Simulation summary

At the r²SCAN ΔSCF level, titanium on the tungsten site in 2H-tungsten disulfide (2H polytype, at the measured lattice, charge 0, atom: W with 6 S at 2.39 to 2.40 Å, 3.2 Å from the defect) (remark: such values missed their lab check, which had only other elements) shows a W 4f binding energy shift with respect to the pristine bulk of -0.33 eV, a W 4f BE shift due to initial-state effects, relative to the perfect lattice of -0.24 eV and a screening contribution to the W 4f binding-energy shift with respect to the pristine crystal of -0.09 eV.